Q: What does vdW-DF2 give for the (010) surface of Sr3Mg2Au3Sn in Amm2 (13.5 Å film) (remark: doubtful: it includes the strain energy of another functional's geometry)?
A: The surface energy per unit area is 0.93 J/m^2.

Task: estimate the PET-OMat-S (machine-learned potential) result for a (100)-oriented surface of CrCuO₃SSr₂ in P4/nmm (3.9 Å thick).
Answer: surface energy per unit area 0.78 J/m^2

Q: What does Buckingham (force field) give for a (101)-oriented surface of anatase (O₂Ti) (14.0 Å thick)?
A: The surface energy per unit area is 1.40 J/m^2.
When O2Ti (anatase, I41/amd) is measured, the mean surface energy is 0.7 J/m².

Q: What does r2SCAN meta-GGA give for the (001) surface of Ta6WC7 in C2/m (13.9 Å film)?
A: The surface energy per unit area is 2.37 J/m^2.

Task: estimate the r2SCAN meta-GGA result for the (11-20) surface of HgGa4P4Se in R3m (5.8 Å film).
Answer: surface energy per unit area 0.73 J/m^2

Task: estimate the LAK result for a (100)-oriented surface of PbFCl-type BaFI (13.8 Å thick) (remark: doubtful: it includes the strain energy of another functional's geometry).
Answer: surface energy per unit area 0.41 J/m^2

Q: What does r2SCAN meta-GGA give for a (101̄0)-oriented surface of intermetallic Sc₂ZnAl₃ in P6₃/mmc (13.8 Å thick)?
A: The surface energy per unit area is 1.43 J/m^2.

Q: What does rMS-RPBEl give for a (100)-oriented surface of intermetallic AuCu₅ in Cmmm (7.3 Å thick) (remark: doubtful: it includes the strain energy of another functional's geometry)?
A: The surface energy per unit area is 1.49 J/m^2.

Task: estimate the r2SCAN meta-GGA result for the (110) surface of MgHfNi2Bi2 in I-42d (6.5 Å film).
Answer: surface energy per unit area 1.24 J/m^2

Q: What does r2SCAN meta-GGA give for a (112̄0)-oriented surface of N₂SZr₂ in P3̄m1 (3.6 Å thick)?
A: The surface energy per unit area is 1.59 J/m^2.

Task: estimate the HSE06 hybrid DFT result for the (10-10) surface of Nb2PtAl3 in P63/mmc (13.5 Å film) (remark: doubtful: it includes the strain energy of another functional's geometry).
Answer: surface energy per unit area 2.10 J/m^2

Q: What does DFT (PBEsol) give for the (010) surface of Y6As5Bi in C2/m (6.2 Å film)?
A: The surface energy per unit area is 1.61 J/m^2.

Task: estimate the r2SCAN+D3(BJ)-ATM+SOC result for the (110) surface of Sr4SSe3 in P2/c (11.0 Å film) (remark: doubtful: it includes the strain energy of another functional's geometry).
Answer: surface energy per unit area 0.75 J/m^2

Q: What does r2SCAN meta-GGA give for the (110) surface of Mg2Rh in I4/mmm (8.9 Å film)?
A: The surface energy per unit area is 1.46 J/m^2.

Q: What does LDA+U give for a (001)-oriented surface of strontium copper oxide (SrCuO₄) in P1̄ (18.4 Å thick) (remark: doubtful: it includes the strain energy of another functional's geometry)?
A: The surface energy per unit area is 0.90 J/m^2.

Task: estimate the DFT-LDA result for the (10-10) surface of Sc6ZnTe2 in P-62m (13.3 Å film) (remark: doubtful: it includes the strain energy of another functional's geometry).
Answer: surface energy per unit area 1.08 J/m^2

Task: estimate the PET-OMat-S (machine-learned potential) result for the (110) surface of Cr2Al3 in P4132 (9.1 Å film).
Answer: surface energy per unit area 1.92 J/m^2

Q: What does DFT (PBEsol) give for a (110)-oriented surface of intermetallic Pd₃InSn₂ in Cmcm (12.2 Å thick)?
A: The surface energy per unit area is 1.14 J/m^2.

Q: What does DFT (PBEsol) give for a (100)-oriented surface of GeSY in I4/mmm (3.7 Å thick)?
A: The surface energy per unit area is 0.94 J/m^2.

Task: estimate the MACE-MPA-0 (machine-learned potential) result for a (110)-oriented surface of calcium scandium selenide (CaScSe₂) in P4/mmm (14.0 Å thick).
Answer: surface energy per unit area 0.34 J/m^2

Q: What does r2SCAN+D3(BJ) give for a (100)-oriented surface of ordered HgSe₀.₂Te₀.₈ in I4̄ (20.3 Å thick)?
A: The surface energy per unit area is 0.34 J/m^2.

Task: estimate the DFT (PBEsol) result for a (100)-oriented surface of lanthanum iron silicide (LaFeSi₃) in I4mm (4.1 Å thick).
Answer: surface energy per unit area 1.55 J/m^2

Q: What does r2SCAN meta-GGA give for a (001)-oriented surface of intermetallic TiTa₂W₄ in C2/m (7.1 Å thick)?
A: The surface energy per unit area is 3.65 J/m^2.

Q: What does DFT-LDA give for a (101̄1)-oriented surface of intermetallic CuAl₄ in R3̄m (12.1 Å thick) (remark: doubtful: it includes the strain energy of another functional's geometry)?
A: The surface energy per unit area is 1.10 J/m^2.